Q: What does HSE give for Mg4BiSbP2O12 (Amm2)?
A: The density is 4.629 g/cm³, the mean distance to the nearest neighbour is 1.780 Å, the lattice constant a is 5.244 Å, the lattice constant b is 7.791 Å, the lattice constant c is 11.98 Å and the mean distance from Bi to its 4 nearest neighbours is 2.205 Å.

Q: What does GGA-PBEsol give for Lu2NbVO8 (C2)?
A: The density is 7.462 g/cm³, the mean distance to the nearest neighbour is 1.876 Å, the lattice constant a is 7.064 Å, the lattice constant b is 10.84 Å, the lattice constant c is 5.010 Å and the β of the conventional cell is 133.9 °.

Q: What does GGA-PBEsol give for hexagonal Fe₆GeGa (P6̄m2)?
A: The density is 8.614 g/cm³, the mean distance to the nearest neighbour is 2.474 Å, the lattice constant a is 5.076 Å, the lattice constant c is 4.125 Å and the mean distance from Fe to its 12 nearest neighbours is 2.529 Å.

Task: estimate the HSE result for triclinic CdAuAgO₄ (P1̄).
Answer: density 9.051 g/cm³, mean distance to the nearest neighbour 2.042 Å, lattice constant a 5.928 Å, lattice constant b 5.930 Å, lattice constant c 6.526 Å and mean distance from Ag to its 4 nearest neighbours 1.991 Å

Task: estimate the HSE result for orthorhombic Al₄CaBaSe₄Te₄ (C222).
Answer: density 4.266 g/cm³, mean distance to the nearest neighbour 2.597 Å, lattice constant a 6.505 Å, lattice constant b 11.58 Å, lattice constant c 11.49 Å and mean distance from Ba to its 8 nearest neighbours 3.520 Å

Q: What does r²SCAN give for monoclinic GaCs₆BAs₄ (C2)?
A: The density is 3.818 g/cm³, the mean distance to the nearest neighbour is 2.827 Å, the lattice constant a is 10.56 Å, the lattice constant b is 10.10 Å, the lattice constant c is 10.19 Å and the β of the conventional cell is 109.6 °.

Q: What does r²SCAN give for Co4Ag4CuRu3 (Cm)?
A: The density is 10.13 g/cm³, the mean distance to the nearest neighbour is 2.550 Å, the lattice constant a is 9.730 Å, the lattice constant b is 5.333 Å, the lattice constant c is 8.008 Å and the β of the conventional cell is 125.3 °.

Task: estimate the r²SCAN result for TiNb2Ge (Cmcm).
Answer: density 7.624 g/cm³, mean distance to the nearest neighbour 2.732 Å, lattice constant a 6.031 Å, lattice constant b 9.426 Å, lattice constant c 4.694 Å and mean distance from Ti to its 11 nearest neighbours 2.888 Å

Task: estimate the r²SCAN result for Zr2Nb9 (C2/m).
Answer: density 8.163 g/cm³, mean distance to the nearest neighbour 2.730 Å, lattice constant a 13.33 Å, lattice constant b 4.820 Å, lattice constant c 7.227 Å and β of the conventional cell 116.8 °

Q: What does r²SCAN give for monoclinic Ni₂Hf₆CO (C2/m)?
A: The density is 12.85 g/cm³, the mean distance to the nearest neighbour is 2.339 Å, the lattice constant a is 10.98 Å, the lattice constant b is 3.292 Å, the lattice constant c is 8.699 Å and the β of the conventional cell is 90.49 °.

Q: What does HSE06+D3 give for monoclinic Ga₂In₅AlTe₄Se₄ (Pm)?
A: The density is 5.214 g/cm³, the mean distance to the nearest neighbour is 2.648 Å, the lattice constant a is 7.057 Å, the lattice constant b is 4.068 Å, the lattice constant c is 17.54 Å and the β of the conventional cell is 97.62 °.

Q: What does HSE give for orthorhombic Al₄CS₄ (Cmc2₁)?
A: The density is 2.321 g/cm³, the mean distance to the nearest neighbour is 2.098 Å, the lattice constant a is 6.784 Å, the lattice constant b is 10.09 Å, the lattice constant c is 10.38 Å and the mean distance from S to its 3 nearest neighbours is 2.294 Å.